Computed values

compound  symmetry  system  theory  theoretical band gap Eg [eV]
Mo2HfCN2  No. 107  in the unit cell of HfNb2CN2  HSE12s+SOC  0.00
SrBaAsI  No. 160  in the unit cell of BaSrSbI  HSE06 hybrid DFT  2.26
FeRbSe2  No. 15  +0.8% equibiaxial strain in (010)  HSE06 hybrid DFT  2.15
ZnCdSeTe  No. 24  at a pressure of 4 GPa  HSE06 hybrid DFT  1.76